{"compound": "NiSi", "space_group": "Pnma, no. 62", "system": "additional atom of cadmium, kick-out configuration on an Ni site", "method": "DFT-r2SCAN", "Bader charge of Cd [e]": 0.21, "magnetic moment of Cd [μB]": 0, "relaxation volume [Å³]": 25.3, "shortest Cd-Si distance [Å]": 2.49, "shortest Cd-Ni distance [Å]": 2.51}
{"compound": "Ta4N3", "space_group": "I4/mmm, no. 139", "system": "interstitial Cd (Cd_i) diffusion, vacancy-ordered rock-salt structure", "method": "DFT-r2SCAN", "Bader charge of Cd (in the lowest state) [e]": -0.82, "magnetic moment of Cd (in the lowest state) [μB]": 0, "relaxation volume (in the lowest state) [Å³]": 18.7, "shortest Cd-Ta distance (in the lowest state) [Å]": 2.45, "shortest Cd-N distance (in the lowest state) [Å]": 3.06}
{"compound": "zinc-blende InP", "space_group": "F-43m", "system": "Cd on In's site next to O on P's site, charge 0, atom: Cd with 3 P at 2.54 Å and 1 O at 2.69 Å, part of the defect", "method": "DFT-r2SCAN", "remark": "HSE06 may give another structure", "Bader charge of Cd (ground state) [e]": 0.68}
{"compound": "Cd adatom on free-standing O-doped 1H-TaS2 monolayer (one upper-face S replaced by O)", "system": "adsorption minimum, atom coming from beneath the sheet", "method": "rev-vdW-DF2", "Bader charge of Cd [e]": 0.57, "Hirshfeld moment of Cd [μB]": 0.22, "net spin moment [μB]": 0.3, "shortest Cd-S distance [Å]": 2.75}
{"compound": "zincblende CdTe", "system": "H_i–As_Te pair, charge state 0", "method": "DFT-r2SCAN", "Bader charge of Cd (mean over 4 atoms 2.9 Å from the defect's centre) [e]": 0.58, "Bader charge of Te (mean over 3 atoms 4.4 Å from the defect's centre) [e]": -0.59, "Bader charge of Te (mean over 4 atoms 4.6 Å from the defect's centre) [e]": -0.60, "Bader charge of Te (mean over 3 atoms 5.0 Å from the defect's centre) [e]": -0.60}
{"compound": "MoC", "space_group": "P-6m2, no. 187", "system": "Cd diffusion by exchange with a vacancy, substituting for C, as a complex with a vacant C site", "method": "DFT-r2SCAN", "Bader charge of Cd (in the lowest state) [e]": -0.01, "magnetic moment of Cd (in the lowest state) [μB]": 0, "relaxation volume (in the lowest state) [Å³]": 14.4, "shortest Cd-Mo distance (in the lowest state) [Å]": 2.40, "shortest Cd-C distance (in the lowest state) [Å]": 2.49}
{"compound": "Au", "space_group": "Fm-3m, no. 225", "system": "Cd diffusion by exchange with a vacancy, substituting for Au, as a complex with a vacant Au site", "method": "DFT-r2SCAN", "Bader charge of Cd (in the lowest state) [e]": 0.71, "magnetic moment of Cd (in the lowest state) [μB]": 0, "relaxation volume (in the lowest state) [Å³]": -5.0, "shortest Cd-Au distance (in the lowest state) [Å]": 2.85}
{"compound": "TiAlN2", "space_group": "I4_1/amd, no. 141", "system": "interstitial Cd (Cd_i) diffusion, chemically ordered alloy", "method": "DFT-r2SCAN", "Bader charge of Cd (in the lowest state) [e]": 0.90, "magnetic moment of Cd (in the lowest state) [μB]": 0, "relaxation volume (in the lowest state) [Å³]": 28.8, "shortest Cd-N distance (in the lowest state) [Å]": 2.07, "shortest Cd-Al distance (in the lowest state) [Å]": 2.25, "shortest Cd-Ti distance (in the lowest state) [Å]": 2.65}
{"compound": "wurtzite GaN", "space_group": "P63mc", "system": "Cd on Ga's site next to Si on Ga's site, charge 0, atom: Cd with 4 N at 2.17 to 2.23 Å, part of the defect", "method": "DFT-r2SCAN", "Bader charge of Cd (ground state) [e]": 0.99}